Computed values

Within r2SCAN, Al on Zn's site next to Na on Zn's site in zinc-blende ZnS (space group F-43m) (charge 0) (remark: such values missed their lab check, which had only other elements) is found to have a Zn 2p BE(defective) − BE(pristine), initial state only, 2-atom mean for the lower-valued of 2 kinds of site at 5.1 Å from the defect centre of -0.19 eV, a mean Zn 2p BE shift vs. defect-free bulk in the initial-state approximation (2 atoms 5.1 Å from the defect centre, higher-valued of 2 groups at this distance) of 0.19 eV, an initial-state Zn 2p core-level binding-energy shift relative to the perfect crystal (single atom 5.8 Å from the defect center, lower value of the 2 inequivalent sites at that distance) of -0.22 eV and an initial-state ΔE$_B$(Zn 2p) w.r.t. perfect crystal (one atom at r = 5.8 Å from defect center, higher-valued of 2 site types at this r) of 0.19 eV.